Relaxed structures from a DFT study of interstitial H near the interface of SiO2 on Si0.5Ge0.5(001) strained to Si

They can include metastable forms and reference structures, such as a clean host or a free molecule. Learned potentials proposed many of the starting structures, and made any amorphous part.

A periodic cell (Ge44H7O69Si89, charge +1), relaxed in r2SCAN:
209
Lattice="10.8886 0 0 0 10.8886 0 0.5626 0.159 30.5215" pbc="T T T"
O 2.872 8.163 0.119
O 8.37 2.671 0.248
Si 4.392 4.139 0.614
Si 1.7 7.091 0.585
Si 3.941 9.322 0.625
Si 1.318 1.242 0.7
Si 9.138 9.093 0.747
Si 7.288 1.536 0.767
Si 7.494 7.348 0.767
Si 9.424 3.793 0.853
Si 2.803 5.395 1.857
Ge 5.618 8.234 1.948
Ge 5.705 2.783 2.035
Si 8.292 5.495 2.012
Ge 0.137 8.221 1.963
Si 2.805 10.874 1.997
Si 8.283 10.815 2.116
Ge 0.107 2.644 2.16
Ge 4.203 6.764 3.305
Ge 4.205 1.382 3.361
Si 1.533 4.086 3.39
Ge 9.705 6.789 3.433
Si 1.482 9.55 3.427
Ge 9.623 1.27 3.55
Si 6.995 4.154 3.471
Si 6.878 9.557 3.488
Si 2.867 8.173 4.74
Si 2.881 2.766 4.789
Si 8.311 2.762 4.846
Ge 5.544 5.433 4.837
Si 8.302 8.193 4.798
Ge 0.168 5.395 4.851
Ge 0.14 10.811 4.926
Ge 5.527 10.899 4.872
Ge 1.543 1.383 6.225
Ge 6.957 1.396 6.248
Si 4.184 4.083 6.242
Ge 1.562 6.817 6.216
Ge 6.968 6.824 6.223
Si 4.148 9.508 6.217
Si 9.655 4.065 6.252
Si 9.606 9.488 6.273
Si 2.86 5.423 7.646
Si 8.295 5.407 7.618
Ge 0.142 8.171 7.644
Ge 5.569 8.213 7.633
Si 2.833 10.853 7.627
Si 8.282 10.867 7.646
Ge 0.15 2.742 7.664
Ge 5.578 2.774 7.659
Ge 4.173 1.357 9.017
Ge 9.641 6.767 9.033
Si 1.503 9.531 9.049
Ge 9.626 1.349 9.067
Si 1.536 4.081 9.056
Si 6.978 4.098 9.061
Ge 4.197 6.809 9.061
Si 6.939 9.549 9.054
Si 2.877 2.745 10.448
Si 8.29 8.171 10.396
Si 8.298 2.757 10.473
Ge 5.596 5.42 10.474
Ge 11.023 5.382 10.456
Si 2.848 8.211 10.452
Ge 11.016 10.845 10.48
Ge 5.543 10.892 10.45
Ge 1.533 6.78 11.844
Si 9.587 9.482 11.819
Ge 1.551 1.361 11.86
Ge 6.906 1.405 11.875
Si 4.213 4.073 11.869
Si 9.654 4.068 11.889
Ge 6.998 6.818 11.873
Si 4.16 9.573 11.861
Ge 10.952 8.115 13.206
Ge 5.576 8.247 13.206
Si 8.21 10.807 13.175
Ge 11.058 2.731 13.274
Si 2.9 5.413 13.257
Si 8.332 5.417 13.291
Si 2.854 10.89 13.327
Ge 5.554 2.796 13.374
Ge 9.588 1.251 14.51
Ge 4.256 6.852 14.629
Si 1.445 9.441 14.555
Si 1.584 4.079 14.662
Si 7.011 4.148 14.747
Si 6.905 9.543 14.675
Ge 4.164 1.4 14.825
Ge 9.639 6.778 14.76
Si 10.924 10.721 15.86
Si 8.36 2.661 15.98
Si 2.786 8.166 15.972
Ge 11.121 5.387 16.103
Ge 5.803 5.706 16.125
Si 8.27 8.243 16.075
Si 3.018 2.998 16.225
Ge 5.607 10.892 16.181
O 1.082 0.888 16.556
Si 10.075 3.604 17.254
Si 7.301 1.165 17.436
Si 4.221 4.604 17.371
Si 1.82 6.582 17.409
Si 3.964 9.603 17.356
Si 9.432 9.76 17.376
Si 0.803 1.994 17.706
O 2.295 2.647 17.718
Ge 6.948 7.183 17.76
O 3.059 5.638 17.931
O 8.402 10.931 17.93
H 3.059 10.546 18.073
H 9.667 3.987 18.619
O 5 3.971 18.663
O 1.107 7.21 18.739
O 9.986 8.966 18.71
O 6.792 1.996 18.757
Si 5.35 8.558 18.862
O 11.226 1.17 19.028
Si 6.321 3.408 19.39
O 7.55 4.472 19.416
O 9.591 6.415 19.492
Si 10.629 7.673 19.454
Si 8.008 6.027 19.643
O 5.943 9.855 19.715
O 4.794 7.525 20.032
Si 10.926 1.215 20.605
O 5.868 3.148 20.92
O 9.334 1.155 20.97
O 11.016 8.14 20.96
O 0.66 2.598 21.143
Si 5.643 10.42 21.201
O 4.67 0.819 21.275
O 7.732 6.29 21.251
O 0.71 10.776 21.267
O 3.251 2.984 21.506
Si 4.57 7.7 21.622
Si 4.71 2.367 21.718
O 7.044 10.869 21.848
O 1.583 4.954 21.932
Si 10.946 9.44 21.915
Si 1.763 3.327 22.048
O 3.052 7.251 21.962
O 4.892 9.236 22.029
Si 8.594 0.267 22.113
O 9.381 9.747 22.241
O 5.529 6.749 22.508
Si 7.014 6.164 22.688
Si 2.366 6.063 22.796
O 6.903 4.623 23.25
O 5.163 2.555 23.289
O 0.837 9.131 23.292
O 8.679 1.072 23.514
O 1.506 2.779 23.546
O 3.555 5.223 23.576
O 7.751 6.995 23.864
O 1.463 6.675 23.984
Si 6.203 3.463 24.095
H 1.886 3.222 24.308
Si 0.733 8.04 24.47
O 10.096 7.676 24.767
Si 8.099 1.223 24.998
O 7.162 2.574 25.019
Si 3.799 5.188 25.142
Si 8.634 7.217 25.2
O 5.252 4.277 25.305
O 7.219 10.808 25.413
O 2.645 4.297 25.805
O 4.079 6.601 25.807
O 1.412 8.607 25.804
O 9.342 1.459 25.994
O 8.713 5.798 26.004
O 8.026 8.38 26.161
O 5.495 8.828 26.189
H 5.478 4.136 26.314
Si 6.939 9.555 26.415
H 2.853 10.609 26.378
O 0.792 2.657 26.676
Si 4.591 7.692 26.912
Si 2.176 9.444 26.956
Si 10.176 2.217 27.146
Si 2.044 3.558 27.128
O 9.393 3.605 27.472
Si 9.042 5.192 27.473
O 3.305 8.414 27.563
O 3.244 2.639 27.692
O 5.439 4.131 27.802
O 6.965 10.16 27.919
O 5.468 6.812 27.963
O 10.288 6.032 28.1
O 1.12 9.949 28.069
O 5.454 1.442 28.214
O 1.691 4.709 28.18
O 7.69 5.372 28.344
O 10.348 1.157 28.355
Si 4.644 2.804 28.471
Si 6.113 5.469 28.591
Si 6.208 0.215 28.998
Si 0.618 5.542 29.068
Si 11.026 10.748 29.082
O 9.918 9.727 29.681
O 1.438 6.743 29.76
O 5.121 10.215 29.801
H 7.749 7.287 29.855
O 7.281 0.918 29.962
O 4.449 3.182 30.013
O 10.856 4.525 30.117
H 2.469 2.272 30.198
O 5.771 5.366 30.156
O 0.946 0.343 30.384

A periodic cell (Ge44H7O69Si89, charge -1), relaxed in r2SCAN:
209
Lattice="10.8886 0 0 0 10.8886 0 0.5626 0.159 30.5215" pbc="T T T"
O 2.87 8.1 0.155
O 8.389 2.615 0.254
Si 4.414 4.059 0.628
Si 1.704 7.012 0.579
Si 3.941 9.262 0.634
Si 1.309 1.192 0.708
Si 7.496 7.298 0.749
Si 9.139 9.046 0.738
Si 7.296 1.481 0.752
Si 9.467 3.729 0.823
Si 2.821 5.336 1.862
Ge 0.142 8.17 1.947
Ge 5.627 8.18 1.949
Si 8.317 5.445 1.975
Si 2.81 10.83 1.996
Ge 5.73 2.727 2.052
Si 8.291 10.769 2.113
Ge 0.115 2.595 2.183
Ge 4.204 6.72 3.305
Ge 4.212 1.341 3.36
Si 1.538 4.051 3.395
Ge 9.705 6.749 3.418
Si 1.483 9.507 3.417
Si 7.021 4.116 3.458
Si 6.88 9.517 3.482
Ge 9.62 1.226 3.555
Si 2.873 8.141 4.735
Si 2.888 2.732 4.787
Si 8.321 2.732 4.848
Ge 0.169 5.366 4.846
Ge 5.56 5.396 4.823
Si 8.305 8.158 4.789
Ge 0.146 10.771 4.923
Ge 5.529 10.861 4.87
Ge 1.541 1.356 6.219
Ge 6.954 1.373 6.241
Si 4.189 4.06 6.232
Ge 1.558 6.795 6.21
Ge 6.966 6.799 6.216
Si 4.145 9.482 6.215
Si 9.657 4.043 6.253
Si 9.604 9.46 6.268
Si 2.862 5.406 7.636
Si 8.294 5.391 7.614
Ge 0.141 8.153 7.639
Ge 5.569 8.192 7.629
Si 2.833 10.835 7.623
Si 8.281 10.849 7.637
Ge 0.153 2.724 7.661
Ge 5.579 2.756 7.653
Ge 4.168 1.349 9.01
Si 1.534 4.074 9.049
Ge 9.634 6.758 9.028
Si 1.496 9.521 9.043
Si 6.934 9.541 9.046
Ge 9.619 1.34 9.062
Si 6.971 4.09 9.055
Ge 4.189 6.799 9.057
Si 2.876 2.743 10.44
Ge 11.02 5.382 10.449
Si 2.84 8.207 10.448
Si 8.285 8.169 10.39
Ge 5.541 10.891 10.443
Si 8.292 2.755 10.466
Ge 5.591 5.417 10.47
Ge 11.012 10.841 10.475
Ge 1.543 1.367 11.85
Ge 1.516 6.788 11.844
Si 9.575 9.487 11.813
Si 4.149 9.581 11.849
Ge 6.894 1.415 11.87
Si 4.202 4.078 11.864
Si 9.642 4.076 11.879
Ge 6.985 6.827 11.867
Si 2.889 5.425 13.249
Ge 10.934 8.129 13.212
Ge 5.564 8.264 13.196
Si 8.204 10.823 13.167
Ge 11.052 2.745 13.257
Si 8.322 5.432 13.283
Si 2.847 10.903 13.318
Ge 5.543 2.81 13.373
Ge 9.586 1.272 14.496
Ge 4.238 6.873 14.615
Si 1.432 9.467 14.55
Si 1.562 4.1 14.652
Si 6.995 4.176 14.742
Si 6.889 9.571 14.663
Ge 4.147 1.418 14.822
Ge 9.611 6.799 14.767
Si 10.911 10.746 15.86
Si 8.359 2.688 15.955
Si 2.771 8.19 15.961
Ge 11.102 5.407 16.099
Ge 5.79 5.752 16.11
Si 8.227 8.267 16.073
Si 2.987 3.018 16.215
Ge 5.592 10.914 16.177
O 1.048 0.897 16.601
Si 10.062 3.624 17.253
Si 4.205 4.633 17.336
Si 3.934 9.638 17.346
Si 7.298 1.202 17.413
Si 1.798 6.612 17.406
Si 9.412 9.78 17.357
Si 0.78 2.016 17.748
O 2.274 2.675 17.706
Ge 6.893 7.246 17.764
O 3.042 5.663 17.899
O 8.396 10.964 17.893
H 3.005 10.606 17.991
O 5.011 3.988 18.584
H 9.64 4.034 18.602
O 6.828 2.071 18.704
O 1.084 7.24 18.726
O 9.99 9.005 18.675
Si 5.295 8.623 18.893
O 11.193 1.246 19.085
Si 6.35 3.488 19.339
O 7.563 4.572 19.28
O 9.559 6.483 19.47
Si 10.614 7.723 19.462
Si 7.968 6.115 19.639
O 5.93 9.941 19.65
O 4.723 7.635 20.071
Si 10.97 1.298 20.696
O 5.954 3.296 20.852
O 11.006 8.21 20.946
O 4.749 1.038 21.097
O 9.389 1.286 21.104
Si 5.616 10.585 21.123
O 0.824 2.645 21.158
O 7.612 6.43 21.183
O 0.727 10.817 21.29
O 3.405 3.141 21.625
Si 4.508 7.914 21.673
Si 4.884 2.516 21.773
O 7.056 10.909 21.755
O 4.68 9.509 21.903
Si 10.924 9.495 21.935
O 1.644 5.026 21.98
Si 1.889 3.409 22.109
O 3.046 7.348 22.058
Si 8.569 0.344 22.173
O 9.362 9.813 22.212
O 5.622 7.245 22.596
Si 6.905 6.263 22.672
Si 2.406 6.121 22.903
O 6.431 4.802 22.979
O 5.492 2.497 23.248
O 0.778 9.162 23.318
O 8.573 1.049 23.608
O 1.578 2.83 23.581
O 3.58 5.31 23.658
O 7.859 6.885 23.848
O 1.4 6.717 24.016
H 7.968 3.707 24.143
Si 6.491 3.5 24.177
H 2.058 3.189 24.337
Si 0.7 8.081 24.515
O 10.071 7.763 24.896
Si 7.964 1.105 25.116
O 5.473 4.319 25.24
Si 4.054 5.03 25.173
Si 8.649 7.104 25.233
O 6.815 2.181 25.316
O 7.368 10.496 25.425
O 2.839 4.092 25.78
O 1.439 8.689 25.802
O 4.05 6.455 25.944
O 9.295 1.375 26.046
O 8.859 5.68 25.998
O 7.928 8.097 26.307
O 5.447 8.725 26.272
Si 6.931 9.366 26.474
H 2.942 10.589 26.523
O 0.796 2.601 26.629
Si 4.558 7.566 26.986
Si 2.219 9.412 27.01
Si 10.184 2.158 27.122
Si 2.081 3.484 27.068
O 9.435 3.538 27.549
Si 9.028 5.108 27.494
O 3.271 8.323 27.627
O 3.144 2.552 27.858
O 5.322 4.091 27.96
O 1.65 4.707 28.037
O 6.949 10.069 27.955
O 5.43 6.779 28.118
O 1.155 9.889 28.142
O 10.214 5.975 28.229
O 5.403 1.376 28.28
O 7.647 5.3 28.313
O 10.404 1.125 28.372
Si 4.599 2.753 28.522
Si 6.071 5.378 28.615
Si 6.193 0.155 28.993
Si 0.631 5.455 29.034
Si 11.038 10.713 29.095
O 9.911 9.693 29.687
O 1.459 6.641 29.77
H 7.746 7.233 29.843
O 5.125 10.152 29.836
O 7.277 0.846 29.978
O 4.437 3.055 30.121
O 10.981 4.396 30.129
H 2.424 2.226 30.199
O 5.836 5.284 30.233
O 0.908 0.28 30.453

A periodic cell (Ge44H7O69Si89, charge +1), relaxed in r2SCAN:
209
Lattice="10.8886 0 0 0 10.8886 0 0.5626 0.159 30.5215" pbc="T T T"
O 2.855 8.161 0.125
O 8.359 2.676 0.244
Si 1.685 7.092 0.596
Si 3.93 9.317 0.632
Si 1.325 1.232 0.703
Si 4.4 4.14 0.652
Si 7.278 1.541 0.778
Si 9.422 3.795 0.838
Si 7.496 7.348 0.775
Si 9.135 9.095 0.76
Si 2.798 5.399 1.868
Ge 5.614 8.232 1.948
Si 8.302 5.496 2.015
Ge 0.134 8.228 1.977
Si 2.811 10.876 2.009
Ge 0.11 2.647 2.146
Ge 5.715 2.791 2.067
Si 8.281 10.822 2.122
Ge 4.201 6.768 3.312
Ge 4.211 1.382 3.373
Si 1.53 4.085 3.393
Ge 9.709 6.789 3.442
Si 1.487 9.555 3.437
Ge 9.626 1.28 3.547
Si 7.012 4.159 3.487
Si 6.877 9.556 3.488
Si 2.872 8.177 4.749
Si 2.881 2.766 4.792
Ge 5.548 5.437 4.84
Si 8.301 8.194 4.8
Si 8.322 2.765 4.858
Ge 0.171 5.393 4.858
Ge 0.142 10.819 4.927
Ge 5.531 10.896 4.88
Ge 1.546 1.384 6.23
Si 4.188 4.084 6.241
Ge 1.567 6.817 6.22
Ge 6.971 6.826 6.228
Si 4.153 9.508 6.225
Ge 6.964 1.395 6.252
Si 9.663 4.065 6.264
Si 9.609 9.491 6.272
Si 2.867 5.423 7.648
Si 8.299 5.409 7.622
Ge 0.146 8.173 7.642
Ge 5.575 8.213 7.64
Si 2.838 10.854 7.631
Si 8.288 10.866 7.648
Ge 0.158 2.742 7.672
Ge 5.583 2.774 7.659
Ge 4.18 1.358 9.018
Ge 9.648 6.768 9.033
Si 1.509 9.529 9.05
Ge 9.633 1.347 9.07
Si 1.546 4.082 9.059
Si 6.983 4.096 9.062
Ge 4.204 6.807 9.064
Si 6.947 9.549 9.057
Si 2.886 2.745 10.45
Si 8.299 8.17 10.397
Si 8.304 2.755 10.473
Ge 5.603 5.418 10.476
Ge 11.031 5.384 10.455
Si 2.854 8.209 10.453
Ge 11.023 10.843 10.482
Ge 5.551 10.892 10.451
Ge 1.54 6.779 11.844
Si 9.595 9.48 11.821
Ge 1.56 1.358 11.858
Ge 6.914 1.403 11.876
Si 4.222 4.07 11.871
Si 9.662 4.066 11.885
Ge 7.007 6.815 11.871
Si 4.169 9.572 11.858
Ge 10.96 8.114 13.208
Ge 5.586 8.246 13.201
Si 8.219 10.806 13.176
Ge 11.067 2.728 13.268
Si 2.908 5.412 13.254
Si 8.342 5.414 13.288
Si 2.864 10.887 13.325
Ge 5.562 2.791 13.375
Ge 9.602 1.247 14.509
Ge 4.267 6.851 14.622
Si 1.457 9.44 14.555
Si 1.592 4.076 14.655
Si 7.023 4.142 14.742
Si 6.913 9.54 14.673
Ge 4.174 1.392 14.825
Ge 9.647 6.775 14.759
Si 10.937 10.718 15.861
Si 8.371 2.655 15.976
Si 2.802 8.165 15.967
Ge 11.13 5.383 16.097
Ge 5.814 5.702 16.112
Si 8.276 8.239 16.073
Si 3.026 2.993 16.215
Ge 5.616 10.883 16.185
O 1.093 0.878 16.568
Si 10.085 3.601 17.248
Si 7.315 1.157 17.43
Si 4.234 4.598 17.356
Si 1.836 6.576 17.395
Si 3.976 9.592 17.366
Si 9.443 9.752 17.372
Si 0.815 1.996 17.706
O 2.307 2.649 17.711
Ge 6.95 7.176 17.753
O 3.075 5.633 17.918
O 8.415 10.924 17.928
H 3.069 10.536 18.078
O 5.015 3.963 18.642
H 9.676 3.981 18.613
O 1.128 7.207 18.724
O 10.002 8.959 18.706
O 6.806 1.988 18.75
Si 5.353 8.537 18.878
O 0.352 1.191 19.039
Si 6.329 3.398 19.38
O 7.559 4.464 19.409
Si 10.648 7.661 19.438
O 9.611 6.403 19.465
Si 8.026 6.018 19.613
O 5.958 9.83 19.728
O 4.796 7.508 20.051
Si 10.944 1.223 20.616
O 5.87 3.138 20.902
O 11.041 8.118 20.948
O 9.352 1.163 20.98
O 0.685 2.59 21.178
O 7.759 6.301 21.223
Si 5.659 10.402 21.212
O 4.676 0.793 21.273
O 0.715 10.764 21.253
O 3.278 2.963 21.554
Si 4.589 7.672 21.646
Si 4.742 2.341 21.732
O 7.054 10.884 21.849
O 1.608 4.96 21.909
Si 10.943 9.427 21.883
O 3.067 7.264 22.011
Si 8.608 0.253 22.101
Si 1.79 3.337 22.072
O 4.95 9.202 22.058
O 9.367 9.71 22.175
O 5.55 6.685 22.506
Si 7.038 6.107 22.646
Si 2.362 6.059 22.82
O 7.056 4.579 23.226
O 5.258 2.507 23.273
O 0.789 9.148 23.292
O 8.739 0.993 23.532
O 1.505 2.837 23.584
O 3.507 5.233 23.617
O 7.787 6.97 23.835
O 1.38 6.675 23.948
Si 6.218 3.486 24.114
H 1.986 3.233 24.317
Si 0.748 8.061 24.467
O 10.108 7.706 24.866
Si 8.124 1.21 24.994
O 7.262 2.595 24.984
Si 8.613 7.332 25.144
O 5.359 4.352 25.181
Si 3.937 5.118 25.158
H 8.386 5.035 25.343
O 7.229 10.796 25.42
O 2.758 4.219 25.823
O 4.071 6.574 25.833
O 1.451 8.635 25.777
O 8.699 5.732 25.948
O 9.369 1.421 26.004
O 7.971 8.353 26.191
O 5.466 8.824 26.199
Si 6.886 9.574 26.436
H 2.87 10.632 26.416
O 0.785 2.693 26.683
Si 4.568 7.666 26.923
Si 2.189 9.454 26.963
Si 10.2 2.187 27.147
Si 2.073 3.565 27.132
O 9.352 3.57 27.455
Si 9.014 5.126 27.59
O 3.291 8.41 27.576
O 3.171 2.621 27.832
O 5.34 4.162 27.923
O 6.936 10.177 27.931
O 5.45 6.848 28.018
O 1.664 4.771 28.116
O 10.244 6.042 28.069
O 1.099 9.934 28.056
O 5.424 1.461 28.248
O 7.63 5.393 28.309
O 10.369 1.16 28.378
Si 4.613 2.828 28.531
Si 6.03 5.462 28.62
Si 6.177 0.237 29.016
Si 0.609 5.556 29.047
Si 11.035 10.735 29.095
O 9.917 9.723 29.689
O 1.397 6.752 29.772
O 5.102 10.216 29.811
H 7.768 7.281 29.86
O 7.267 0.916 29.98
O 4.45 3.143 30.107
O 10.801 4.522 30.052
H 2.455 2.265 30.197
O 5.788 5.384 30.215
O 0.967 0.312 30.393

A periodic cell (Ge44H7O69Si89, charge +1), relaxed in r2SCAN:
209
Lattice="10.8886 0 0 0 10.8886 0 0.5626 0.159 30.5215" pbc="T T T"
O 2.835 8.158 0.115
O 8.356 2.659 0.234
Si 1.664 7.096 0.61
Si 3.92 9.311 0.613
Si 1.321 1.256 0.716
Si 4.389 4.149 0.653
Si 7.264 1.538 0.781
Si 9.428 3.769 0.833
Si 7.496 7.356 0.761
Si 9.132 9.109 0.757
Si 2.783 5.399 1.872
Ge 5.606 8.229 1.937
Si 8.312 5.498 1.988
Ge 0.128 8.246 1.987
Si 2.809 10.877 1.996
Ge 5.71 2.8 2.065
Si 8.269 10.823 2.127
Ge 0.094 2.637 2.177
Ge 4.195 6.767 3.309
Ge 4.206 1.385 3.367
Si 1.521 4.087 3.401
Ge 9.702 6.792 3.435
Si 1.488 9.565 3.439
Si 7.02 4.166 3.475
Si 6.865 9.551 3.485
Ge 9.611 1.269 3.566
Si 2.869 8.18 4.747
Si 2.877 2.766 4.793
Ge 5.55 5.438 4.833
Si 8.292 8.192 4.798
Si 8.314 2.769 4.862
Ge 0.163 5.4 4.86
Ge 0.14 10.818 4.936
Ge 5.524 10.899 4.877
Ge 1.542 1.389 6.234
Si 4.188 4.085 6.238
Ge 1.563 6.822 6.22
Ge 6.965 6.827 6.229
Si 4.148 9.512 6.225
Ge 6.956 1.398 6.252
Si 9.657 4.069 6.265
Si 9.604 9.486 6.272
Si 2.865 5.425 7.644
Si 8.293 5.411 7.624
Ge 0.141 8.173 7.646
Ge 5.569 8.216 7.639
Si 2.833 10.856 7.632
Si 8.284 10.868 7.646
Ge 0.153 2.747 7.674
Ge 5.577 2.775 7.662
Ge 4.174 1.358 9.021
Ge 9.643 6.768 9.036
Ge 9.629 1.35 9.07
Si 1.543 4.085 9.059
Si 6.978 4.099 9.064
Ge 4.199 6.81 9.064
Si 1.504 9.532 9.052
Si 6.943 9.552 9.056
Si 8.293 8.172 10.397
Si 2.882 2.747 10.451
Si 8.301 2.758 10.474
Ge 5.598 5.422 10.478
Ge 11.028 5.385 10.458
Si 2.85 8.212 10.454
Ge 11.019 10.846 10.483
Ge 5.547 10.894 10.453
Ge 1.536 6.783 11.846
Si 9.589 9.482 11.82
Ge 1.556 1.362 11.861
Ge 6.911 1.406 11.875
Si 4.218 4.072 11.871
Si 9.66 4.068 11.889
Ge 7.004 6.818 11.874
Si 4.166 9.572 11.862
Ge 10.951 8.115 13.207
Ge 5.584 8.247 13.207
Si 8.214 10.809 13.176
Ge 11.065 2.731 13.275
Si 2.905 5.415 13.254
Si 8.339 5.418 13.292
Si 2.86 10.89 13.326
Ge 5.562 2.796 13.374
Ge 9.597 1.248 14.51
Si 1.448 9.441 14.55
Ge 4.267 6.845 14.625
Si 1.59 4.082 14.66
Si 7.021 4.145 14.747
Si 6.912 9.546 14.676
Ge 4.175 1.397 14.822
Ge 9.643 6.778 14.767
Si 10.935 10.721 15.862
Si 8.37 2.656 15.98
Si 2.791 8.161 15.955
Ge 11.126 5.384 16.108
Ge 5.816 5.703 16.123
Si 8.275 8.248 16.08
Si 3.036 3.003 16.212
Ge 5.613 10.889 16.185
O 1.097 0.89 16.547
Si 10.085 3.595 17.259
Si 3.961 9.596 17.342
Si 7.31 1.165 17.438
Si 4.237 4.602 17.373
Si 1.833 6.583 17.401
Si 9.443 9.761 17.383
Si 0.828 1.996 17.701
O 2.317 2.652 17.704
Ge 6.949 7.185 17.757
O 3.072 5.637 17.921
O 8.411 10.931 17.935
H 3.052 10.534 18.06
H 9.67 3.969 18.624
O 5.005 3.97 18.669
O 1.132 7.227 18.727
O 10.001 8.971 18.718
O 6.803 2.001 18.753
Si 5.322 8.534 18.856
O 0.399 1.177 19.033
Si 6.326 3.405 19.4
O 7.551 4.478 19.419
O 9.617 6.404 19.44
Si 10.648 7.668 19.444
Si 8.031 6.03 19.619
O 5.907 9.836 19.7
O 4.749 7.506 20.016
Si 11.017 1.187 20.614
O 5.89 3.127 20.925
O 9.422 1.137 20.97
O 11.025 8.108 20.962
O 0.782 2.533 21.195
O 7.788 6.34 21.22
Si 5.688 10.359 21.215
O 0.788 10.725 21.237
O 4.748 0.771 21.372
Si 4.582 7.636 21.62
O 3.355 2.92 21.729
Si 4.834 2.318 21.828
O 7.133 10.777 21.774
O 1.653 4.916 21.913
Si 11.011 9.412 21.913
O 3.061 7.246 22.01
Si 8.652 0.244 22.082
Si 1.835 3.302 22.131
O 4.986 9.151 22.051
O 9.465 9.753 22.284
O 5.533 6.609 22.43
Si 7.055 6.137 22.644
Si 2.375 6.035 22.826
O 7.108 4.601 23.202
O 5.447 2.474 23.341
O 0.903 9.113 23.291
O 8.648 1.087 23.469
O 1.472 2.848 23.644
O 3.53 5.223 23.628
O 7.698 7.068 23.816
O 1.383 6.627 23.957
Si 6.329 3.552 24.159
H 1.966 3.255 24.363
Si 0.725 8.012 24.453
O 10.062 7.718 24.72
Si 8.118 1.226 24.959
O 7.38 2.693 25.118
Si 8.584 7.312 25.133
O 5.405 4.383 25.195
Si 3.976 5.134 25.161
O 7.171 10.88 25.406
O 2.803 4.229 25.844
O 4.086 6.594 25.827
O 1.37 8.545 25.82
O 9.43 1.36 25.931
O 8.634 5.901 25.983
O 8.013 8.473 26.112
O 5.471 8.852 26.202
H 2.805 10.58 26.31
Si 6.894 9.611 26.403
H 8.378 3.317 26.521
O 0.741 2.838 26.732
Si 4.58 7.687 26.916
Si 2.154 9.42 26.928
Si 10.232 2.138 27.072
O 9.123 3.555 27.149
Si 2.113 3.617 27.161
Si 8.931 5.306 27.434
O 3.289 8.423 27.562
O 3.157 2.603 27.841
O 5.32 4.168 27.926
O 6.95 10.212 27.907
O 5.462 6.86 28.011
O 1.097 9.966 28.034
O 10.273 5.898 28.062
O 5.425 1.47 28.247
O 1.767 4.816 28.169
O 10.356 1.184 28.345
O 7.629 5.345 28.348
Si 4.606 2.829 28.538
Si 6.023 5.469 28.62
Si 6.174 0.235 29.005
Si 0.626 5.508 29.075
Si 11.038 10.751 29.083
O 9.919 9.752 29.686
O 1.325 6.748 29.819
H 7.767 7.297 29.844
O 5.098 10.202 29.788
O 7.256 0.91 29.983
O 10.859 4.415 30.043
O 4.45 3.142 30.112
H 2.449 2.322 30.239
O 5.762 5.399 30.212
O 0.968 0.366 30.36
